Computed values

* charge-compensated Ho-doped tetragonal ZrO2 (P42/nmc) with Ho on 12.5% of cation sites and vacancies on 3.12% of O sites, stress-free, one quasi-random Zr28Ho4O62 cell: r²SCAN+rVV10 ECN of Ho 7.8, mean bond length around Ho 2.333 angstrom, ECN of Zr 6.8, mean bond length around Zr 2.155 angstrom, ECN of O 3.5, mean bond length around O 2.174 angstrom
* polar orthorhombic (Pca21) Hf0.5Zr0.5O2 with Ho on 18.8% of the cation sites and compensating vacancies on 4.69% of the O sites, stress-free, one quasi-random Hf13Zr13Ho6O61 cell: r²SCAN+rVV10 (remark: the polar phase is strongly distorted; a more distorted form of the stress-free polar phase is lower) ECN of Ho 6.7, mean bond length around Ho 2.283 angstrom, ECN of Hf 6.5, mean bond length around Hf 2.124 angstrom, ECN of Zr 6.4, mean bond length around Zr 2.137 angstrom